* monoclinic Lu<sub>6</sub>CdSnO<sub>12</sub> (C2/c, monoclinic): HSE06 calculated energy band gap 4.08 eV
* rhombohedral ScTiMn<sub>4</sub> (R3m, rhombohedral): r2SCAN calculated energy band gap 0.00 eV
* AlPO4 (Pnma): DD-RSH-CAM calculated energy band gap 10.13 eV; vs measured: AlPO4 (phase not stated): optical gap = 8.1 eV
* 6H-perovskite Ba3BiIr2O9: HSE06 calculated energy band gap 0.65 eV
* tetragonal LiV<sub>2</sub>O<sub>2</sub>F<sub>2</sub> (I4<sub>1</sub>md, tetragonal): r2SCAN+U calculated energy band gap 1.23 eV
* triclinic La<sub>2</sub>AlWN<sub>5</sub> (P-1, triclinic): r2SCAN calculated energy band gap 1.77 eV
* trigonal HgNi<sub>3</sub>O<sub>4</sub> (P-3m1, trigonal): r2SCANh calculated energy band gap 1.36 eV
* Sr3As4O12Cl2 (P-3): HSE06 calculated energy band gap 5.26 eV
* Sc2Ti3Co3Pd12 (R-3m): r2SCAN calculated energy band gap 0.00 eV
* monoclinic Zn<sub>3</sub>Fe<sub>2</sub>SiS<sub>8</sub> (P2<sub>1</sub>, monoclinic): HSE06 calculated energy band gap 2.41 eV
* trigonal CsCr<sub>2</sub>OsO<sub>6</sub> (P312, trigonal): r2SCAN+U calculated energy band gap 1.60 eV
* ScSbS3 (C2/m): r2SCAN+rVV10 calculated energy band gap 1.66 eV
* orthorhombic SrLuAgTe<sub>3</sub> (Cmcm, orthorhombic): DD-r2SCANH with spin-orbit coupling calculated energy band gap 1.45 eV
* NaAgSn2F10·2H2O (C2/m): HSE06 calculated energy band gap 4.28 eV
* orthorhombic GeNCl (Pca2<sub>1</sub>, orthorhombic), no spin: r2SCAN+rVV10 calculated energy band gap 3.82 eV
* cubic CsPbBSe<sub>3</sub> (P2<sub>1</sub>3, cubic): an optimally tuned hybrid with spin-orbit coupling calculated energy band gap 3.08 eV